ZnHgTi2O6 in R3 by MACE-MPA-0 (machine-learned potential) -> formation energy -2.27 eV/atom
ZrTaNb4N6 in P-6m2 by PET-MAD-S 1.6 (machine-learned potential) -> formation energy -1.43 eV/atom
In2VAsO8 in Amm2 by optB88-vdW (remark: doubtful: it includes the strain energy of another functional's geometry) -> formation energy -1.80 eV/atom
Ag6Al in C2/m by SG4 -> formation energy -0.05 eV/atom
Ag2InGaSe4 in I-4 by DFT-HSE06 -> formation energy -0.57 eV/atom
BiSc3Te6 in R3m by rVV10 -> formation energy -0.91 eV/atom
SrCaLa2Pd4As4 in C2/m by BEEF-vdW -> formation energy -1.10 eV/atom
diplatinum silicide (Pt2Si) in Immm by PET-OMat-S (machine-learned potential) -> formation energy -0.45 eV/atom [expt.: Pt2Si (I4/mmm): formation enthalpy = -213.4 kJ/mol]
Ti3Mo in Amm2 by PET-OMat-S (machine-learned potential) -> formation energy -0.02 eV/atom
Na2BiIO6 in Fm-3m by DFT-r2SCAN (remark: doubtful: two programs disagree under PBEsol) -> formation energy -1.14 eV/atom
La4Zn3Ga in R-3m by r²SCAN+SOC -> formation energy -0.41 eV/atom
K2CoF2Br2 in C2/m by DFT-r2SCAN -> formation energy -2.13 eV/atom
ZrVAg in P4/nmm by MS2 -> formation energy -0.02 eV/atom
RhAsS in P213 by DFT-HSE06 (remark: doubtful: it includes the strain energy of another functional's geometry) -> formation energy -0.86 eV/atom
Mg2Si2PSb3 in C2 by DFT-PBEsol -> formation energy -0.10 eV/atom
BaAuZn2 in R-3m by TM -> formation energy -0.28 eV/atom
AgAl3 in Cmcm by SevenNet-0 (machine-learned potential) -> formation energy -0.01 eV/atom
Ca4Cd in I4/m by DFT-HSE06 -> formation energy -0.13 eV/atom
K2CdSiS4 in C2 by DFT-HSE06 -> formation energy -1.09 eV/atom
ScSeF in C2/m by rVV10 -> formation energy -2.66 eV/atom
Sr3La4O9 in R3 by SevenNet-0 (machine-learned potential) -> formation energy -3.13 eV/atom
HgCd3SeTe3 in R3m by DFT-PBEsol -> formation energy -0.34 eV/atom
Mg5S4Te in I-4m2 by r²SCAN+D3(BJ) -> formation energy -1.55 eV/atom
SrRu2O6 in P-31m by DFT-PBEsol -> formation energy -1.52 eV/atom